Crystal	Case	Functional	Remark	TS energy vs. gas-phase reactant [eV]
reaction Ru(PhEt)(chd)* → Ru(cyclo[C(CHCH3)CHCHCHCHCH])(chd)* + H* on Ru(0001) precovered with 7.5 CO per nm²	1.59 nm² cell, PhEt: ethylbenzene, chd: 1,3-cyclohexadiene	optB88-vdW//rev-vdW-DF2	the same calculation in rev-vdW-DF2 missed its lab check on clean surfaces' barriers; the barrier may be too high, as the path starts above the reactants' lowest state; any barrier to entering the layer is left out	-1.09
the reaction MoO2Br2* → MoO2Br* + Br* on Mo(321) precovered with 16.2 B per nm²	1.11 nm² cell	optB88-vdW//rev-vdW-DF2	the same calculation in rev-vdW-DF2 missed its lab check on clean surfaces' barriers; the search may have missed a lower arrangement of the layer	-3.13
surface reaction HCHO_ads → CH2_ads + O_ads on Rh(111) with 3.0 × 10¹⁴ cm⁻² of preadsorbed PF3	surface cell area 1.01 nm²	rev-vdW-DF2	this method missed its lab check on clean surfaces' barriers; any barrier to entering the layer is left out	-0.07